DFT results

Within r²SCAN, Ag14Cu3Ba2 (R-3m, #166) is found to have a modulus of elasticity in shear of 27 GPa and a Young's modulus of elasticity of 73 GPa. Mo2ZnO4 (Fd-3m, #227) was studied in r2SCAN+U, where its modulus of elasticity in shear equals 42 GPa and its Young's modulus of elasticity equals 116 GPa. Th3As3Te (R3c, #161) was studied in r²SCAN, where its modulus of elasticity in shear equals 43 GPa and its Young's modulus of elasticity equals 112 GPa. NiLaSi (P213, #198) was studied in r²SCAN, where its modulus of elasticity in shear equals 28 GPa and its Young's modulus of elasticity equals 77 GPa. Within r²SCAN, CaGa2O4 (monocalcium gallate) (P21/c, #14) is found to have a modulus of elasticity in shear of 41 GPa and a Young's modulus of elasticity of 105 GPa. Within r²SCAN, Pb4InZr27Ba4 (Cmm2, #35) is found to have a modulus of elasticity in shear of 17 GPa and a Young's modulus of elasticity of 44 GPa. WZr3N6 (Ia-3, #206) was studied in r²SCAN, where its modulus of elasticity in shear equals 121 GPa and its Young's modulus of elasticity equals 309 GPa. MnScSi (Pnma, #62) was studied in r²SCAN, where its modulus of elasticity in shear equals 73 GPa and its Young's modulus of elasticity equals 172 GPa. Ta8N13 (C2/m, #12) was studied in r²SCAN, where its modulus of elasticity in shear equals 93 GPa and its Young's modulus of elasticity equals 245 GPa. Within r²SCAN, body-centered tetragonal zinc monoxide is found to have a modulus of elasticity in shear of 34 GPa and a Young's modulus of elasticity of 95 GPa. As measured, ZnO (P63mc) has a Young's modulus of 125 GPa (ceramic, approximate, extrapolated to zero porosity, ultrasonic velocity). As measured, ZnO (zincite, P63mc) has a shear modulus of 46.3 GPa (298 K, isotropic average, constant electric field). Within r2SCAN+rVV10, Zr2VW2ReO16 (P-1) is found to have a modulus of elasticity in shear of 51 GPa and a Young's modulus of elasticity of 133 GPa. SnGaY2 (P21/m, #11) was studied in r²SCAN, where its modulus of elasticity in shear equals 49 GPa and its Young's modulus of elasticity equals 120 GPa.